## Co₇Ni₉ [Pm3̄m, no. 221]
r2SCAN results
remark: elastically unstable
D_calc: 8.92 g/cm³

## BaHfSe3 [P63/mmc]
r2SCAN+rVV10 results
remark: elastically unstable
D_calc: 6.55 g/cm³

## Ba₄Ga₂O [P2₁/m, no. 11]
r2SCAN+rVV10 results
remark: elastically unstable
D_calc: 4.65 g/cm³

## Ba₂Ga₃Pt₄Si [P4̄m2, no. 115]
r2SCAN results
remark: elastically unstable
D_calc: 10.4 g/cm³

## Bi₃Sr₂ [Pnna, no. 52]
r2SCAN+rVV10 results
D_calc: 7.60 g/cm³

## Au₂Ga₂Mg₃ [Cmmm, no. 65]
r2SCAN results
remark: elastically unstable
D_calc: 8.05 g/cm³

## O₁₂SnTaV₃ [R3c, no. 161]
r2SCAN results
D_calc: 3.72 g/cm³

## As₂CaCo [P4/nmm, no. 129]
r2SCAN results
D_calc: 5.43 g/cm³